Calculated properties

crystal  symmetry  theory  result
ordered Cd0.2Zn0.8S0.2Se0.8  #160  PET-OMat-S (machine-learned potential)  shear modulus (Hill average) 24.28 GPa; Young's modulus (Hill average) 63.37 GPa; elastic constant C11 89.96 GPa; elastic constant C12 36.31 GPa; elastic constant C13 32.57 GPa; elastic constant C33 104.8 GPa
Cd1 Ge1 K2 O4  #82  DFT-PBEsol  shear modulus (Hill average) 15.06 GPa; Young's modulus (Hill average) 41.08 GPa; elastic constant C11 113.2 GPa; elastic constant C12 33.38 GPa; elastic constant C13 46.77 GPa
Ga5 In2 N7  #119  PET-OMAD-S (machine-learned potential)  shear modulus (Hill average) 78.45 GPa; Young's modulus (Hill average) 202.8 GPa; elastic constant C11 293.9 GPa; elastic constant C12 62.19 GPa; elastic constant C13 131.8 GPa; elastic constant C33 229.6 GPa
Ge4 Ta1 V4 Zr3  #107  PET-MAD-S 1.6 (machine-learned potential)  shear modulus (Hill average) 53.69 GPa; Young's modulus (Hill average) 143.7 GPa; elastic constant C11 306.2 GPa; elastic constant C12 40.39 GPa; elastic constant C13 85.37 GPa; elastic constant C33 295.8 GPa
Au1 Cd1 Cu1 Ge1 S3 Te1  #1  PET-OMat-S (machine-learned potential)  shear modulus (Hill average) 17.69 GPa; Young's modulus (Hill average) 46.40 GPa; highest zone-centre vibration of the computed cell 333.1 cm⁻¹; energy of mixing from Cu2CdGeS3Te and Au2CdGeS3Te in the Cm structure 4.415 meV/atom; Poisson's ratio (Hill average) 0.311; longitudinal speed of sound in a polycrystal 3.329 km/s
Al1 Nb1 O4  #216  BLYP  shear modulus (Hill average) 20.94 GPa; Young's modulus (Hill average) 58.26 GPa; elastic constant C11 107.2 GPa; elastic constant C12 80.45 GPa; elastic constant C44 28.28 GPa
RbLiMgTe2  I-4m2  PET-OMAD-S (machine-learned potential)  shear modulus (Hill average) 10.37 GPa; Young's modulus (Hill average) 26.36 GPa; elastic constant C11 42.92 GPa; elastic constant C12 8.26 GPa; elastic constant C13 10.33 GPa; elastic constant C33 30.36 GPa
Ga4 N1 P2 Sb1  #156  MACE-MPA-0 (machine-learned potential)  shear modulus (Hill average) 22.29 GPa; Young's modulus (Hill average) 59.52 GPa; elastic constant C11 75.59 GPa; elastic constant C12 42.49 GPa; elastic constant C13 48.11 GPa; elastic constant C33 133.9 GPa